| Formula | Space group | Case | Theory | Remark | Result | experimental value |
|---|---|---|---|---|---|---|
| Mg3Nb6O11 | P-3m1 | Mo substituting for Nb, 1 in 12 | DFT (r2SCAN) | - | lattice constant a 6.040 Å; lattice constant c 7.452 Å; mean distance from the doped site to its 5 nearest neighbours 2.135 Å; change in volume per atom -0.461 % | - |
| Ca4LaB3O10 | Cm, no. 8 | sulfur atom occupying an oxygen lattice site (SO) (site 2 of 6), 3.33% S | hybrid DFT (HSE06) | - | lattice constant a 8.329 Å; lattice constant b 15.94 Å; lattice constant c 3.668 Å; mean distance from the doped site to its nearest neighbour 1.825 Å; change in volume per atom 2.475 % | - |
| gahnite (zinc aluminate) | - | niobium atom occupying an aluminum lattice site (NbAl), 1 in 8 | DFT (r2SCAN) | - | lattice constant a 8.186 Å; mean distance from the doped site to its 6 nearest neighbours 2.121 Å; change in volume per atom 3.899 % | - |
| Mg2CdHgSe4 | I-42m, no. 121 | antimony atom occupying a magnesium lattice site (SbMg), 25% Sb | DFT (r2SCAN) | doubtful: the cells may differ in a second way, such as a distortion that only some of them made, so their differences needn't come from the stated change | lattice constant a 6.191 Å; lattice constant c 11.96 Å; mean distance from the doped site to its 4 nearest neighbours 2.802 Å; change in volume per atom 3.277 % | - |
| CaPtAl2 | R3m, no. 160 | hafnium atom occupying a calcium lattice site (HfCa), 1 in 8 | DFT (r2SCAN) | - | lattice constant a 4.300 Å; lattice constant c 15.61 Å; mean distance from the doped site to its 11 nearest neighbours 3.082 Å; change in volume per atom -2.880 % | - |
| KGeTe3 | P-1, no. 2 | - | hybrid DFT (HSE06) | - | lattice constant a 7.382 Å; lattice constant b 7.943 Å; lattice constant c 7.978 Å; density 4.350 g/cm³; mean distance to the nearest neighbour 2.772 Å; shortest distance between two atoms 2.531 Å | - |
| Cs4AgI3 | Cmmm, no. 65 | - | DFT (r2SCAN) | - | lattice constant a 10.99 Å; lattice constant b 15.51 Å; lattice constant c 5.476 Å | - |
| uranium dinitride | Fm-3m, no. 225 | - | DFT (r2SCAN) | - | lattice constant a 5.264 Å; density 12.12 g/cm³; mean distance to the nearest neighbour 2.279 Å; mean distance from U to its 8 nearest neighbours 2.279 Å | a = 5.32 Å (cF12), density = 11.73 g/cm³ (cubic, theoretical (full) density) |
| Hf2TaS5Te | P1 | - | r2SCAN+D3(BJ) | - | lattice constant a 3.581 Å; lattice constant b 6.182 Å; lattice constant c 9.489 Å | - |
| Pt4PdCu7 | P-3m1, no. 164 | cadmium atom occupying a copper lattice site (CdCu) (site 1 of 4), 3.57% Cd | DFT (r2SCAN) | - | lattice constant a 2.704 Å; lattice constant c 25.43 Å; mean distance from the doped site to its 12 nearest neighbours 2.724 Å; change in volume per atom 1.081 % | - |
| HfZrTa2Se8 | Cm | - | r2SCAN+rVV10 | - | lattice constant a 25.66 Å; lattice constant b 3.609 Å; lattice constant c 6.285 Å | - |
| Ce3Pt3Bi4 | I-43d | Pb substituting for Bi, 1 in 16 | DFT-PBEsol | - | lattice constant a 9.905 Å; mean distance from the doped site to its 3 nearest neighbours 2.795 Å; change in volume per atom -0.077 % | - |